DFT results

[r²SCAN+rVV10] Ba4NiSe3 in I4/mmm, #139: shear modulus = 22 GPa, Young's modulus of elasticity = 54 GPa
[PBEsol] Mg3In2Si3O12 in Pnma, #62: shear modulus = 60 GPa, Young's modulus of elasticity = 153 GPa
[r²SCAN] AcAl4 in I4/mmm, #139: shear modulus = 35 GPa, Young's modulus of elasticity = 91 GPa
[r²SCAN] Ta4Nb4NiBeSi2 in P4, #75: shear modulus = 133 GPa, Young's modulus of elasticity = 330 GPa
[r²SCAN] LaTh2Ru3 in P2/c, #13: shear modulus = 27 GPa, Young's modulus of elasticity = 75 GPa
[r²SCAN] Ba7EuZr2Ti6O24 in R3m: shear modulus = 83 GPa, Young's modulus of elasticity = 207 GPa
[r²SCAN] Ni3Rh2AgGa4Bi in P4/nmm: shear modulus = 36 GPa, Young's modulus of elasticity = 99 GPa
[r²SCAN] Fe23B6 in Cmmm, #65: shear modulus = 106 GPa, Young's modulus of elasticity = 269 GPa
[r²SCAN] RhCu3H in R3m, #160: shear modulus = 60 GPa, Young's modulus of elasticity = 161 GPa
[r²SCAN] Lu2YN3 in P-3m1, #164: shear modulus = 145 GPa, Young's modulus of elasticity = 343 GPa
[r²SCAN] Ba3Nd2Ag2O5Te2 in Cmc2_1, #36: shear modulus = 26 GPa, Young's modulus of elasticity = 68 GPa
[r²SCAN] Zr4Fe7Si in R-3m, #166: shear modulus = 84 GPa, Young's modulus of elasticity = 208 GPa